zircon-type ScVO4 in I41/amd by r2SCANh -> net spin moment 0.0 Bohr magnetons per atom